Relaxed structures from a DFT study of interstitial O near the interface of Al2O3 on As-terminated In0.5Ga0.5As(001)

They can include metastable forms and reference structures, such as a clean host or a free molecule. Learned potentials proposed many of the starting structures, and made any amorphous part.

A periodic cell (Al58As56Ga24H4In24O82, charge +2), relaxed in r2SCAN:
248
Lattice="11.849 0 0 0 11.7451 0 -0.5169 -0.4714 31.2563" pbc="T T T"
As 0.909 0.753 0.234
As 4.156 4.755 0.25
As 7.953 2.077 0.258
As 8.112 7.772 0.267
As 10.674 4.916 0.434
H 5.268 5.78 0.415
As 0.701 6.575 0.528
As 3.458 9.388 0.665
As 9.594 9.734 0.652
In 11.812 2.804 1.553
In 5.794 8.768 1.558
Ga 2.646 11.516 1.611
In 5.733 2.989 1.706
Ga 8.523 0.043 1.762
Ga 2.636 5.779 1.93
Ga 9.009 6.003 1.881
In 11.695 8.682 1.903
As 4.098 1.366 3.024
As 10.084 1.45 3.112
As 7.394 4.475 3.129
As 4.187 7.261 3.206
As 7.243 10.227 3.22
As 1.415 4.171 3.3
As 1.396 10.205 3.33
As 10.136 7.356 3.532
In 5.651 -0.015 4.639
Ga 8.697 2.896 4.579
In 11.584 -0.04 4.674
Ga 2.847 2.797 4.676
In 5.718 5.784 4.698
Ga 2.808 8.711 4.688
In 11.721 5.707 4.769
Ga 8.645 8.826 4.768
As 1.402 1.399 6.138
As 7.314 1.435 6.083
As 4.151 4.289 6.175
As 10.015 4.313 6.167
As 1.443 7.257 6.172
As 7.275 7.311 6.17
As 4.117 10.239 6.159
As 10.026 10.264 6.204
Ga 2.737 -0.058 7.603
Ga 8.66 -0.004 7.593
In 5.754 2.855 7.627
In 11.678 2.897 7.611
Ga 2.784 5.792 7.605
Ga 8.663 5.841 7.588
In 11.652 8.739 7.594
In 5.712 8.791 7.646
As 4.098 1.418 9.082
As 10.059 1.423 9.053
As 1.385 4.408 9.118
As 7.309 4.386 9.079
As 4.107 7.279 9.08
As 10.021 7.305 9.084
As 1.384 10.225 9.077
As 7.322 10.278 9.103
In 11.644 -0.039 10.522
Ga 2.763 2.922 10.525
Ga 8.709 2.912 10.459
Ga 2.734 8.741 10.509
Ga 8.679 8.794 10.549
In 5.686 -0.036 10.551
In 5.689 5.832 10.551
In 11.6 5.868 10.585
As 7.293 1.527 11.927
As 1.387 1.459 11.982
As 10.041 4.296 12.015
As 7.286 7.319 12.003
As 4.149 10.133 11.983
As 4.089 4.38 12.061
As 1.302 7.421 12.07
As 10.047 10.301 12.051
Ga 2.854 -0.015 13.276
Ga 8.606 0.072 13.373
Ga 8.653 5.806 13.364
Ga 2.627 5.856 13.42
In -0.2 2.866 13.523
In 5.839 3.017 13.493
In 5.727 8.736 13.571
In 11.598 8.903 13.64
As 4.291 1.307 14.711
As 9.974 7.194 14.879
As 3.933 7.285 14.917
As 7.391 10.328 14.89
As 9.894 1.502 14.983
As 1.332 4.395 15.003
As 7.302 4.574 15.051
As 1.596 10.642 15.131
Ga 2.872 2.754 16.034
Ga 8.644 8.702 16.294
In 5.675 -0.141 16.423
Ga 2.896 8.966 16.411
Ga 8.602 3.055 16.493
In 5.399 5.793 16.493
In 11.508 5.817 16.513
In 10.826 11.462 16.639
As 1.352 0.807 16.919
As 0.733 8.022 17.519
As 6.526 7.963 17.544
As 4.528 3.544 17.607
H 8.445 0.447 17.755
As 7.304 1.459 17.834
As 10.487 9.297 17.997
As 4.728 9.649 17.957
As 10.039 4.471 18.257
O 2.074 0.241 18.424
H 1.021 7.765 18.984
Al 3.057 3.903 19.384
O 9.659 -0.267 19.717
O 1.453 4.602 19.732
O 0.097 1.852 19.827
O 6.924 5.853 19.806
Al -0.089 3.652 19.856
Al 6.963 7.8 19.933
Al 1.67 0.887 20
Al 8.678 5.665 19.987
O 7.006 9.571 20.2
Al 7.492 1.742 20.314
O 2.817 2.333 20.302
O 4.546 0.255 20.361
O 8.818 7.44 20.394
Al 10.482 1.012 20.487
O 9.202 2.299 20.506
O 3.865 5.094 20.518
Al 8.393 10.641 20.515
O 6.04 2.74 20.709
Al 5.683 10.756 20.667
Al 4.467 1.864 20.808
Al 5.509 5.698 20.853
O 7.178 0.121 20.962
Al 2.174 5.777 21.022
O 5.488 7.466 21.076
O 1.195 -0.195 21.259
O 2.678 7.451 21.398
O 11.224 3.755 21.585
O 8.796 4.916 21.612
O 0.419 6.327 21.575
Al 9.89 8.195 21.667
O -0.259 8.834 21.83
O 9.194 9.833 21.865
Al 9.377 3.273 22.015
Al 4.178 8.258 22.027
O 4.788 9.965 22.044
O 10.575 0.729 22.262
O 6.264 5.083 22.381
Al 1.125 7.792 22.38
Al 0.696 10.346 22.369
O 4.331 2.642 22.479
Al 6.145 3.292 22.456
O 2.025 4.733 22.502
O 7.784 2.492 22.563
Al 0.213 4.94 22.622
Al 7.945 5.854 22.93
Al 2.752 3.259 23.001
O 9.315 7.12 22.987
O 1.98 9.337 23.025
Al 9.763 10.782 23.238
Al 11.44 1.825 23.359
O 1.275 2.416 23.4
Al 4.814 10.927 23.598
O 5.903 0.723 23.705
O 10.1 2.964 23.678
O 4.136 7.658 23.729
O 11.445 10.681 23.809
O 8.501 -0.008 23.988
Al 7.493 1.445 23.987
O 1.266 7.239 24.078
O 3.564 0.469 24.156
O 7.118 7.035 24.208
O 6.125 3.106 24.289
O -0.376 5.114 24.31
O 8.318 4.801 24.385
O 6.168 9.999 24.396
Al 4.671 1.871 24.497
O 9.083 9.41 24.52
Al 8.832 7.683 24.622
Al 2.612 8.512 24.574
O 3.291 3.275 24.719
Al 5.434 7.146 24.802
Al 9.973 4.266 24.912
O 3.794 9.914 24.863
O -0.05 1.34 25.04
Al 7.753 10.432 24.984
Al 6.702 4.559 25.132
Al 1.493 2.312 25.309
O 5.16 5.442 25.296
Al 0.836 6.045 25.326
Al -0.128 -0.362 25.41
Al 3.043 -0.36 25.704
O 7.916 1.62 25.789
Al 3.657 4.6 25.895
O 9.596 6.911 25.945
O 1.372 10.687 25.941
O 2.488 5.842 25.956
Al 5.358 9.808 26.015
O 2.483 1.242 26.323
O 4.979 1.908 26.294
O 0.971 3.626 26.298
O 5.369 8.05 26.332
O 2.251 8.379 26.328
O 9.874 3.411 26.449
O 10.31 -0.04 26.48
Al 9.552 1.611 26.597
O 7.148 10.226 26.616
Al 6.594 2.256 26.797
O 6.838 4.022 26.775
O 0.309 6.661 26.901
O 4.441 11.057 26.9
Al 10.599 7.492 27.249
O 11.161 9.194 27.262
Al 1.153 9.498 27.352
O 3.542 3.806 27.502
Al 2.149 6.925 27.499
Al 3.517 1.987 27.584
Al 1.107 3.615 28.035
Al 10.637 10.761 28.002
Al 5.224 7.569 28.068
O 3.853 6.469 28.249
Al 9.706 3.655 28.303
Al 7.714 9.966 28.284
O 9.403 1.876 28.366
Al 6.773 4.789 28.374
O 6.606 6.526 28.445
O 8.43 8.408 28.36
O 0.475 11.077 28.381
O 6.929 1.955 28.455
O 1.872 2.087 28.648
O 11.355 4.051 28.73
O 1.686 5.253 28.733
O 1.786 8.391 28.673
O 9.072 11.061 28.748
Al 4.769 11.161 28.674
O 8.482 4.856 28.776
O 10.353 6.707 28.842
O 4.71 9.103 28.805
O 4.479 1.283 28.932
Al 3.636 4.852 29.022
O 6.566 11.11 29.043
Al 8.456 6.813 29.11
Al 8.03 0.751 29.239
O 2.98 10.993 29.184
O 5.448 4.04 29.251
Al 1.555 0.41 29.364
Al -0.097 5.682 29.406
Al 3.061 9.233 29.6
Al 5.699 2.299 29.726
H 9.51 9.462 30.482

A periodic cell (Al58As56Ga24H4In24O82, charge +2), relaxed in r2SCAN:
248
Lattice="11.849 0 0 0 11.7451 0 -0.5169 -0.4714 31.2563" pbc="T T T"
As 0.917 0.761 0.238
As 7.943 2.059 0.244
As 4.163 4.763 0.255
As 8.118 7.78 0.264
As 10.705 4.949 0.436
H 5.277 5.79 0.396
As 0.732 6.607 0.521
As 9.604 9.742 0.644
As 3.473 9.407 0.667
In -0.02 2.823 1.548
In 5.809 8.78 1.558
Ga 2.663 11.537 1.611
In 5.749 3.006 1.706
Ga 8.533 0.05 1.763
Ga 2.654 5.8 1.935
Ga 9.026 6.027 1.881
In 11.712 8.706 1.898
As 4.113 1.387 3.029
As 10.096 1.469 3.107
As 7.414 4.494 3.127
As 4.206 7.281 3.213
As 7.254 10.242 3.225
As 1.427 4.192 3.303
As 1.413 10.227 3.332
As 10.154 7.381 3.532
In 5.668 0.007 4.642
Ga 8.714 2.917 4.58
In 11.602 -0.014 4.674
Ga 2.862 2.821 4.68
In 5.74 5.805 4.702
Ga 2.825 8.735 4.693
In 11.736 5.731 4.772
Ga 8.663 8.848 4.773
As 1.418 1.424 6.146
As 7.33 1.462 6.086
As 4.168 4.314 6.18
As 10.03 4.339 6.173
As 1.458 7.282 6.177
As 7.293 7.335 6.179
As 4.132 10.266 6.166
As 10.043 10.293 6.208
Ga 2.756 -0.029 7.614
Ga 8.678 0.027 7.597
In 5.773 2.883 7.634
In 11.695 2.926 7.618
Ga 2.802 5.82 7.61
Ga 8.681 5.868 7.598
In 11.669 8.768 7.599
In 5.73 8.82 7.653
As 4.118 1.452 9.097
As 10.072 1.458 9.064
As 1.401 4.44 9.127
As 7.325 4.415 9.091
As 4.122 7.31 9.087
As 10.039 7.338 9.095
As 1.4 10.254 9.087
As 7.34 10.313 9.109
In 11.659 -0.005 10.528
Ga 8.729 2.949 10.478
Ga 2.782 2.961 10.537
Ga 2.751 8.771 10.519
In 5.713 0.002 10.564
In 5.706 5.866 10.56
In 11.62 5.903 10.596
Ga 8.699 8.834 10.559
As 1.401 1.494 11.986
As 7.321 1.561 11.954
As 10.06 4.341 12.035
As 7.305 7.358 12.008
As 4.169 10.168 11.986
As 4.102 4.427 12.079
As 1.318 7.456 12.088
As 10.07 10.337 12.069
Ga 2.864 0.014 13.273
Ga 8.646 0.114 13.403
Ga 8.676 5.864 13.382
In -0.171 2.908 13.534
In 5.86 3.066 13.502
Ga 2.64 5.9 13.452
In 5.745 8.771 13.576
In 11.622 8.945 13.664
As 4.289 1.355 14.696
As 9.993 7.248 14.916
As 3.944 7.347 14.948
As 7.421 10.35 14.897
As 9.942 1.548 15.016
As 1.347 4.432 15.034
As 7.321 4.629 15.053
As 1.618 10.685 15.146
Ga 2.887 2.784 16.058
Ga 8.675 8.761 16.346
In 5.698 -0.086 16.371
Ga 8.658 3.145 16.495
In 5.415 5.841 16.499
In 11.515 5.852 16.547
Ga 2.879 9.006 16.457
In 10.869 -0.218 16.705
As 1.421 0.799 16.989
As 4.552 3.589 17.607
As 6.546 8.001 17.579
As 0.742 8.062 17.562
H 8.444 0.499 17.684
As 7.313 1.522 17.748
As 4.777 9.726 17.965
As 10.51 9.363 18.064
As 10.048 4.487 18.27
O 2.261 0.104 18.369
H 1.051 7.81 19.023
Al 3.042 3.878 19.371
O 9.462 -0.255 19.729
O 0.007 1.787 19.724
O 1.433 4.557 19.723
Al -0.079 3.529 19.841
O 6.898 5.827 19.815
Al 8.659 5.647 19.99
Al 6.925 7.761 19.969
Al 2.288 0.527 20.062
Al 7.469 1.701 20.2
O 2.858 2.32 20.272
O 6.901 9.512 20.27
O 4.188 0.227 20.435
Al 10.458 0.976 20.41
O 8.78 7.422 20.401
O 9.145 2.261 20.499
O 3.84 5.056 20.526
Al 5.467 10.678 20.52
Al 8.228 10.632 20.552
O 6.045 2.704 20.698
O 6.92 0.113 20.803
Al 4.483 1.885 20.839
Al 5.481 5.658 20.863
Al 2.134 5.737 21.01
O 5.436 7.418 21.089
O 1.345 -0.313 21.238
O 2.63 7.412 21.389
O 11.216 3.682 21.579
O 8.79 4.884 21.608
O 0.378 6.286 21.57
Al 9.845 8.195 21.665
O -0.294 8.811 21.831
O 9.133 9.833 21.851
Al 9.355 3.227 21.995
Al 4.121 8.212 22.033
O 4.689 9.938 22
O 10.606 0.653 22.201
O 6.259 5.047 22.381
Al 1.077 7.74 22.39
Al 0.709 10.305 22.358
O 4.338 2.631 22.487
Al 6.163 3.26 22.466
O 2.001 4.707 22.497
O 7.777 2.461 22.586
Al 0.183 4.89 22.605
Al 7.944 5.821 22.93
Al 2.748 3.247 22.998
O 9.297 7.099 22.98
O 1.956 9.269 23.037
Al 9.778 10.79 23.189
Al 11.452 1.788 23.295
O 1.286 2.378 23.378
Al 4.79 10.89 23.569
O 5.889 0.691 23.694
O 10.089 2.894 23.653
O 4.113 7.612 23.731
O 11.449 10.65 23.791
O 8.491 -0.035 23.951
Al 7.48 1.414 23.994
O 3.552 0.438 24.14
O 1.236 7.181 24.086
O 7.109 6.991 24.213
O 6.116 3.075 24.3
O -0.398 5.056 24.297
O 8.316 4.759 24.378
O 6.15 9.955 24.351
Al 4.66 1.84 24.497
O 9.081 9.382 24.499
Al 8.827 7.66 24.618
Al 2.589 8.46 24.577
O 3.285 3.251 24.714
Al 5.422 7.111 24.797
O 3.778 9.878 24.845
Al 9.963 4.192 24.886
Al 7.74 10.393 24.935
O -0.052 1.306 24.994
Al 6.698 4.534 25.131
Al 1.477 2.281 25.287
O 5.152 5.41 25.299
Al 0.818 5.974 25.328
Al -0.131 11.358 25.389
Al 3.03 11.352 25.689
O 7.901 1.573 25.791
Al 3.65 4.571 25.894
O 9.581 6.892 25.946
O 1.36 10.66 25.94
O 2.479 5.811 25.955
Al 5.346 9.779 25.984
O 2.471 1.215 26.305
O 4.965 1.876 26.292
O 0.959 3.603 26.276
O 5.358 8.023 26.323
O 2.236 8.349 26.33
O 9.864 3.363 26.435
O 10.314 -0.064 26.466
Al 9.536 1.569 26.594
O 7.135 10.201 26.573
Al 6.58 2.228 26.79
O 6.834 3.993 26.773
O 0.298 6.615 26.899
O 4.432 11.025 26.88
Al 10.595 7.459 27.241
O 11.154 9.161 27.257
Al 1.143 9.471 27.352
O 3.527 3.775 27.499
Al 2.133 6.893 27.495
Al 3.499 1.956 27.574
Al 1.093 3.59 28.019
Al 10.625 10.729 27.986
Al 5.212 7.542 28.061
O 3.841 6.44 28.243
Al 7.698 9.943 28.246
Al 9.691 3.625 28.286
O 8.405 8.385 28.346
O 9.387 1.846 28.361
O 6.913 1.929 28.449
Al 6.762 4.759 28.373
O 6.593 6.497 28.446
O 0.457 11.046 28.385
O 1.853 2.058 28.629
O 11.339 4.023 28.713
O 1.674 5.218 28.733
O 1.773 8.361 28.674
O 9.056 11.035 28.72
Al 4.755 11.129 28.654
O 8.472 4.826 28.774
O 10.338 6.684 28.839
O 4.697 9.077 28.797
O 4.461 1.252 28.924
Al 3.621 4.825 29.018
O 6.554 11.085 29.014
Al 8.443 6.793 29.099
Al 8.014 0.72 29.225
O 5.433 4.009 29.244
O 2.962 10.964 29.16
Al 1.541 0.385 29.352
Al -0.12 5.65 29.41
Al 3.05 9.209 29.593
Al 5.683 2.267 29.717
H 9.51 9.473 30.473

A periodic cell (Al58As56Ga24H4In24O82, charge +2), relaxed in r2SCAN:
248
Lattice="11.849 0 0 0 11.7451 0 -0.5169 -0.4714 31.2563" pbc="T T T"
As 0.896 0.752 0.212
As 4.15 4.739 0.25
As 7.951 2.078 0.26
As 8.096 7.764 0.253
As 10.652 4.89 0.42
H 5.263 5.758 0.437
As 0.68 6.549 0.53
As 3.44 9.378 0.657
As 9.573 9.725 0.651
In 11.786 2.785 1.555
In 5.768 8.753 1.567
Ga 2.617 11.503 1.604
In 5.707 2.963 1.712
Ga 8.503 0.031 1.768
Ga 2.615 5.756 1.931
Ga 8.984 5.985 1.867
In 11.667 8.657 1.902
As 4.059 1.348 3.027
As 10.057 1.435 3.118
As 7.365 4.46 3.122
As 4.156 7.243 3.209
As 7.213 10.217 3.222
As 1.382 4.155 3.303
As 1.362 10.187 3.32
As 10.1 7.337 3.528
In 5.607 -0.037 4.645
Ga 8.658 2.88 4.581
In 11.547 -0.07 4.676
Ga 2.802 2.777 4.686
In 5.682 5.76 4.698
Ga 2.767 8.693 4.688
In 11.68 5.686 4.774
Ga 8.608 8.806 4.773
As 1.353 1.371 6.143
As 7.265 1.423 6.081
As 4.109 4.273 6.177
As 9.969 4.296 6.172
As 1.395 7.245 6.173
As 7.23 7.293 6.171
As 4.068 10.219 6.165
As 9.977 10.253 6.213
Ga 2.688 -0.078 7.615
Ga 8.598 -0.016 7.602
In 5.704 2.836 7.635
In 11.606 2.85 7.616
Ga 2.733 5.776 7.605
Ga 8.612 5.823 7.596
In 11.602 8.723 7.601
In 5.657 8.763 7.652
As 4.053 1.399 9.094
As 9.961 1.419 9.088
As 1.336 4.358 9.088
As 7.246 4.374 9.092
As 4.049 7.261 9.091
As 9.963 7.293 9.083
As 1.323 10.216 9.089
As 7.253 10.265 9.104
In 11.558 -0.058 10.528
Ga 2.706 2.902 10.53
Ga 8.608 2.909 10.52
In 11.544 5.807 10.531
Ga 2.678 8.733 10.522
Ga 8.613 8.789 10.548
In 5.634 -0.052 10.578
In 5.62 5.804 10.57
As 1.3 1.46 11.974
As 7.187 1.517 12.017
As 9.977 4.313 12.026
As 1.254 7.324 11.999
As 7.205 7.318 11.999
As 4.061 10.161 12.014
As 4.03 4.345 12.093
As 9.982 10.261 12.053
Ga 2.674 -0.047 13.319
Ga 8.585 0.069 13.393
Ga 8.562 5.808 13.368
Ga 2.591 5.858 13.428
In 11.594 2.883 13.522
In 11.574 8.786 13.546
In 5.642 2.92 13.63
In 5.649 8.742 13.566
As 3.929 1.314 14.924
As 9.848 7.255 14.857
As 1.369 10.382 14.941
As 7.296 10.359 14.876
As 9.935 1.47 14.995
As 1.238 4.465 15.022
As 7.237 4.532 15.037
As 3.893 7.284 14.962
Ga 2.714 2.983 16.295
Ga 8.633 8.838 16.31
In 5.57 -0.114 16.392
Ga 8.623 3.05 16.436
Ga 2.753 8.945 16.417
In 11.258 11.426 16.381
In 5.443 5.86 16.509
In 11.405 5.922 16.453
H 8.397 0.384 17.64
As 4.601 3.619 17.645
As 6.525 8.031 17.583
As 0.64 8.053 17.568
As 7.299 1.433 17.717
As 0.981 1.388 17.764
As 10.489 9.496 17.968
As 4.698 9.692 17.995
As 10.006 4.544 18.2
O 2.083 0.317 18.58
H 0.897 7.737 19.026
O 0.003 1.966 19.414
Al 3.101 3.914 19.408
Al -0.071 3.766 19.743
O 1.507 4.653 19.702
O 9.518 -0.205 19.761
O 6.941 5.847 19.817
Al 8.695 5.642 19.978
Al 6.977 7.783 19.954
Al 7.539 1.701 20.132
Al 2.494 0.523 20.246
Al 10.494 1.086 20.313
O 6.98 9.538 20.267
O 9.184 2.348 20.411
O 2.926 2.381 20.396
O 8.834 7.419 20.39
O 4.312 0.295 20.472
Al 5.561 10.699 20.529
O 3.9 5.106 20.555
Al 8.309 10.658 20.584
O 6.171 2.746 20.703
O 6.998 0.138 20.826
Al 4.601 1.974 20.849
Al 5.545 5.686 20.88
Al 2.204 5.817 21.01
O 5.513 7.446 21.115
O 1.442 -0.242 21.348
O 2.686 7.492 21.402
O 11.301 3.759 21.486
O 8.86 4.884 21.601
O 0.434 6.344 21.569
Al 9.898 8.169 21.641
O -0.27 8.846 21.852
O 9.164 9.799 21.89
O 10.826 0.943 22.023
Al 9.463 3.214 21.968
Al 4.2 8.246 22.037
O 4.747 9.979 22.006
O 6.341 5.065 22.387
Al 1.126 7.794 22.409
Al 0.698 10.361 22.383
O 4.462 2.684 22.508
Al 6.3 3.277 22.48
O 2.078 4.78 22.487
O 7.901 2.449 22.611
Al 0.255 4.926 22.588
Al 8.01 5.815 22.913
Al 2.853 3.322 22.966
O 9.327 7.123 22.996
O 1.939 9.332 23.08
Al -0.281 1.873 23.267
O 1.382 2.482 23.364
Al 9.706 10.508 23.389
O 10.211 2.981 23.63
Al 4.837 10.926 23.582
O 5.963 0.706 23.713
O 4.157 7.66 23.736
O 11.399 10.737 23.778
O 8.534 -0.089 23.987
Al 7.566 1.401 24.002
O 3.616 0.49 24.132
O 1.299 7.208 24.093
O 7.137 6.974 24.246
O 6.216 3.1 24.309
O -0.328 5.11 24.282
O 8.391 4.793 24.381
O 6.163 9.961 24.386
Al 4.736 1.888 24.487
Al 2.619 8.505 24.583
O 9.044 9.331 24.613
O 3.36 3.305 24.703
Al 8.83 7.591 24.663
Al 5.446 7.131 24.813
O 3.799 9.927 24.846
Al 10.042 4.237 24.888
O 0.049 1.371 24.958
Al 7.714 10.409 25.022
Al 6.766 4.581 25.133
Al 1.565 2.363 25.259
O 5.203 5.429 25.303
Al 0.893 5.985 25.333
Al -0.086 -0.297 25.376
Al 3.059 -0.334 25.677
O 7.958 1.579 25.799
Al 3.707 4.607 25.904
O 1.387 10.708 25.912
O 2.559 5.87 25.963
O 9.631 6.861 25.976
Al 5.324 9.798 26.015
O 2.517 1.275 26.289
O 5.016 1.916 26.287
O 1.029 3.686 26.252
O 5.363 8.044 26.334
O 2.275 8.403 26.334
O 9.921 3.396 26.436
O 10.371 -0.002 26.462
Al 9.577 1.617 26.62
O 7.109 10.222 26.635
Al 6.632 2.264 26.784
O 6.895 4.026 26.772
O 0.357 6.647 26.893
O 4.433 11.068 26.894
Al 10.655 7.478 27.245
O 11.181 9.191 27.241
Al 1.174 9.517 27.34
O 3.567 3.81 27.506
Al 2.182 6.941 27.5
Al 3.543 1.991 27.573
Al 1.145 3.635 28.005
Al 10.659 10.761 27.977
Al 5.247 7.575 28.078
Al 9.738 3.67 28.303
O 3.877 6.481 28.27
Al 7.713 9.973 28.296
O 9.426 1.894 28.38
O 6.95 1.96 28.445
Al 6.805 4.795 28.371
O 6.632 6.531 28.427
O 8.436 8.422 28.365
O 0.498 11.077 28.362
O 1.882 2.09 28.614
O -0.458 4.066 28.701
O 1.718 5.261 28.731
O 1.799 8.404 28.667
O 9.083 11.079 28.701
Al 4.781 11.172 28.671
O 8.515 4.873 28.767
O 10.389 6.721 28.844
O 4.725 9.118 28.797
O 4.497 1.292 28.924
Al 3.662 4.858 29.032
Al 8.483 6.823 29.104
O 6.576 11.123 29.055
Al 8.047 0.762 29.243
O 5.475 4.05 29.247
O 2.994 11.006 29.187
Al 1.565 0.42 29.355
Al -0.062 5.688 29.403
Al 3.073 9.244 29.599
Al 5.72 2.306 29.721
H 9.491 9.47 30.484

A periodic cell (Al58As56Ga24H4In24O82, charge +1, net moment 1 μB), relaxed in r2SCAN:
248
Lattice="11.849 0 0 0 11.7451 0 -0.5169 -0.4714 31.2563" pbc="T T T"
As 0.911 0.736 0.226
As 4.143 4.718 0.231
As 7.949 2.07 0.259
As 8.11 7.747 0.261
As 10.654 4.864 0.412
H 5.253 5.742 0.415
As 0.68 6.526 0.509
As 9.592 9.707 0.643
As 3.458 9.365 0.655
In 11.8 2.771 1.553
In 5.787 8.732 1.554
Ga 2.639 11.486 1.606
Ga 8.517 0.014 1.75
In 5.719 2.95 1.696
Ga 2.621 5.736 1.912
Ga 9 5.959 1.865
In 11.687 8.633 1.887
As 4.093 1.323 3.013
As 10.077 1.408 3.102
As 7.384 4.434 3.112
As 4.179 7.213 3.185
As 7.24 10.191 3.206
As 1.408 4.133 3.291
As 1.386 10.156 3.308
As 10.129 7.31 3.516
In 5.643 -0.061 4.632
Ga 8.684 2.852 4.566
Ga 2.837 2.75 4.665
In 5.706 5.736 4.683
Ga 2.799 8.662 4.67
In 11.573 11.647 4.656
In 11.711 5.662 4.765
Ga 8.64 8.779 4.755
As 1.398 1.333 6.108
As 7.307 1.389 6.066
As 10.008 4.257 6.149
As 7.269 7.259 6.144
As 4.11 10.181 6.137
As 4.149 4.235 6.154
As 1.439 7.211 6.156
As 10.018 10.215 6.19
Ga 8.648 -0.055 7.583
In 5.747 2.803 7.62
In 11.66 2.811 7.584
Ga 2.779 5.736 7.585
Ga 8.654 5.787 7.569
In 5.703 8.73 7.627
In 11.646 8.69 7.584
Ga 2.732 11.629 7.586
As 4.102 1.349 9.061
As 10.036 1.367 9.05
As 1.387 4.312 9.057
As 7.303 4.336 9.062
As 4.109 7.215 9.056
As 10.012 7.247 9.051
As 1.377 10.179 9.06
As 7.309 10.217 9.072
In 5.692 -0.099 10.543
In 11.621 -0.105 10.52
Ga 2.759 2.851 10.501
Ga 8.688 2.865 10.467
In 5.682 5.769 10.549
In 11.592 5.758 10.503
Ga 2.739 8.689 10.483
Ga 8.669 8.739 10.526
As 7.287 1.46 11.934
As 1.318 7.273 11.938
As 1.36 1.419 11.955
As 4.099 4.286 12.04
As 10.031 4.263 11.994
As 7.275 7.268 11.985
As 4.136 10.097 11.966
As 10.043 10.198 12.025
Ga 2.764 -0.096 13.27
Ga 8.646 0.017 13.361
Ga 2.649 5.801 13.365
Ga 8.629 5.752 13.367
In -0.206 2.844 13.512
In 5.779 2.883 13.535
In -0.218 8.704 13.509
In 5.719 8.694 13.554
As 4.14 1.251 14.782
As 1.446 10.303 14.839
As 3.968 7.19 14.889
As 9.94 7.163 14.858
As 7.369 10.319 14.856
As 9.968 1.42 14.965
As 1.329 4.416 14.962
As 7.296 4.471 15.033
Ga 2.857 2.858 16.116
Ga 8.714 8.788 16.268
Ga 2.841 8.879 16.306
In 11.386 11.415 16.315
In 5.634 -0.176 16.406
Ga 8.649 2.966 16.455
In 5.479 5.782 16.509
In 11.486 5.808 16.487
As 1.209 1.472 17.312
As 0.719 8.003 17.491
As 6.565 7.988 17.518
H 8.443 0.363 17.742
As 4.565 3.576 17.662
As 7.324 1.39 17.794
As 10.588 9.48 17.893
As 4.678 9.602 17.899
As 10.029 4.457 18.253
O 2.072 0.54 18.552
H 1.008 7.75 18.957
Al 3.051 3.93 19.418
O 9.634 -0.269 19.758
O 1.445 4.632 19.756
O 6.917 5.881 19.814
Al -0.103 3.678 19.869
Al 6.949 7.821 19.918
O 0.079 1.882 20.013
Al 8.673 5.686 19.979
Al 1.673 0.977 20.18
Al 7.488 1.733 20.242
O 6.971 9.591 20.202
O 4.522 0.298 20.368
O 8.817 7.465 20.392
Al 10.442 1.013 20.523
O 9.177 2.304 20.53
O 2.812 2.439 20.513
O 3.86 5.128 20.548
Al 8.36 10.647 20.538
O 6.08 2.76 20.721
Al 5.654 10.785 20.659
Al 4.501 1.905 20.831
Al 5.508 5.722 20.868
O 7.149 0.143 20.964
Al 2.165 5.809 21.039
O 5.484 7.488 21.087
O 1.237 -0.158 21.39
O 2.668 7.483 21.414
O 11.187 3.825 21.591
O 8.774 4.935 21.608
O 0.413 6.36 21.593
Al 9.879 8.215 21.675
O -0.271 8.861 21.863
O 9.162 9.84 21.892
Al 9.369 3.3 22.024
Al 4.174 8.279 22.032
O 4.769 9.992 22.044
O 10.548 0.701 22.297
O 6.265 5.105 22.397
Al 1.116 7.811 22.404
Al 0.687 10.357 22.432
O 4.393 2.647 22.523
Al 6.184 3.311 22.475
O 2.02 4.758 22.515
O 7.806 2.524 22.625
Al 0.208 4.967 22.633
Al 2.753 3.247 22.91
Al 7.947 5.87 22.932
O 9.309 7.135 22.994
O 1.97 9.343 23.063
Al 9.76 10.806 23.247
Al 11.446 1.818 23.355
O 1.273 2.424 23.357
Al 4.813 10.944 23.602
O 5.912 0.728 23.737
O 10.12 2.967 23.681
O 4.136 7.676 23.735
O 11.43 10.68 23.856
O 8.496 -0.002 24.015
Al 7.499 1.456 24.014
O 3.563 0.486 24.149
O 1.265 7.241 24.1
O 7.117 7.034 24.231
O 6.134 3.127 24.316
O -0.382 5.131 24.321
O 8.333 4.817 24.389
O 6.16 9.992 24.393
Al 4.67 1.901 24.475
O 9.075 9.413 24.539
Al 8.832 7.69 24.632
Al 2.614 8.518 24.588
O 3.264 3.287 24.683
Al 5.43 7.158 24.807
Al 9.98 4.263 24.913
O 3.792 9.931 24.871
O -0.015 1.357 25.032
Al 7.741 10.431 24.984
Al 6.71 4.589 25.133
Al 1.522 2.348 25.269
O 5.154 5.454 25.296
Al 0.842 6.034 25.34
Al -0.117 -0.331 25.432
Al 3.043 -0.335 25.7
O 7.916 1.634 25.813
Al 3.649 4.602 25.868
O 2.501 5.865 25.964
O 9.594 6.927 25.96
Al 5.347 9.822 26.015
O 1.379 10.707 25.957
O 2.481 1.269 26.312
O 4.968 1.937 26.287
O 0.985 3.66 26.271
O 5.36 8.063 26.336
O 2.256 8.397 26.341
O 10.326 -0.002 26.501
O 9.879 3.421 26.459
Al 9.543 1.63 26.619
O 7.135 10.239 26.618
Al 6.583 2.286 26.792
O 6.843 4.05 26.777
O 0.315 6.668 26.915
O 4.44 11.082 26.9
Al 10.607 7.51 27.249
O 11.163 9.212 27.269
Al 1.157 9.516 27.359
O 3.537 3.822 27.489
Al 2.16 6.942 27.502
Al 3.518 2.003 27.571
Al 1.116 3.632 28.012
Al 10.638 10.779 28.012
Al 5.227 7.587 28.071
Al 9.709 3.676 28.317
O 3.857 6.49 28.264
Al 7.707 9.986 28.283
O 9.397 1.9 28.387
Al 6.776 4.811 28.372
O 6.609 6.546 28.44
O 8.423 8.431 28.371
O 0.478 11.09 28.388
O 6.919 1.978 28.452
O 1.867 2.102 28.637
O 11.366 4.074 28.709
O 1.697 5.268 28.722
O 1.785 8.406 28.68
O 9.066 11.082 28.745
Al 4.767 11.183 28.671
O 8.484 4.88 28.776
O 10.356 6.729 28.843
O 4.714 9.124 28.802
O 4.472 1.303 28.928
Al 3.639 4.863 29.011
O 6.561 11.133 29.043
Al 8.458 6.831 29.107
Al 8.021 0.771 29.238
O 5.447 4.062 29.244
O 2.983 11.008 29.189
Al 1.558 0.427 29.363
Al -0.079 5.706 29.374
Al 3.066 9.247 29.6
Al 5.691 2.32 29.725
H 9.505 9.436 30.473
